{"compound": "HfCrN2", "space_group": "P4/mmm", "method": "RPBE", "volume [Å³/atom]": 11.0}
{"compound": "Sn3PtSe8", "space_group": "P-3m1", "system": "-1% biaxial strain in the (0001) plane", "method": "rev-vdW-DF2", "volume [Å³/atom]": 24.5}